[r2SCAN] a-InGaZnO4, In atom (bonded to 6 O; 3.78 Å from the defect) at interstitial H (charge -1; as H on metal; nearest metals Ga at 1.6 Å, Ga at 2.1 Å, Zn at 3.3 Å, In at 3.3 Å and Ga at 3.3 Å) (remark: not checked against measurements; a learned potential made the glass; usually not the lowest form at this charge; without the cell's charged background, about 0.2 eV higher per unit of positive charge; with the core hole its sign may differ): initial-state In 1s binding-energy shift (relative to its element's mean in the defect-free film) = -0.19 eV, initial-state In 1s binding-energy shift (relative to the same atom without the defect) = 0.07 eV